| Compound | Space group | Functional | Volume [Å³ per atom] |
|---|---|---|---|
| Rb2CoO2 | I4/mmm | r2SCAN+rVV10 | 22.4 |
| LaNi2GaGe | I4mm | DFT-r2SCAN | 17.5 |
| RbKCu2Se4 | P4/m | DFT-r2SCAN | 27.0 |
| YIrI | P-3m1 | r2SCAN+rVV10 | 29.2 |